Simulation summary

r²SCAN+rVV10 gives a Mg interstitial in Nb<sub>2</sub>Te<sub>3</sub> (C2/m) a Mg–host binding energy for a single guest atom of 0.37 eV, an insertion voltage for a single Mg atom of 0.18 V, a ΔV on adding one Mg atom of 62.3 Å3 and a change in the cell's net magnetic moment due to a single magnesium interstitial of 0.00 Bohr magnetons. r²SCAN predicts that a Mg interstitial in fluorite-type CoSi<sub>2</sub> has a Mg–host binding energy for a single guest atom of -1.45 eV, an insertion voltage for a single Mg atom of -0.72 V, a ΔV on adding one Mg atom of 12.4 Å3 and a change in the cell's net magnetic moment due to a single magnesium interstitial of 0.00 Bohr magnetons. r²SCAN predicts that a Mg interstitial in Zr<sub>4</sub>AlC<sub>2</sub> (Cmcm) has a Mg–host binding energy for a single guest atom of -3.58 eV, an insertion voltage for a single Mg atom of -1.79 V, a ΔV on adding one Mg atom of 17.6 Å3 and a change in the cell's net magnetic moment due to a single magnesium interstitial of 0.00 Bohr magnetons. r²SCAN predicts that a Mg interstitial in Sr<sub>2</sub>GeO<sub>4</sub> (Pna2<sub>1</sub>) (remark: with the framework broken) has a Mg–host binding energy for a single guest atom of -0.77 eV.